{"formula": "Pt2AgAu5", "sg": "I4/mmm", "xc": "PBEsol+SOC", "remark": "doubtful: it includes the strain energy of another functional's geometry", "ΔHf [eV atom⁻¹]": 0.0}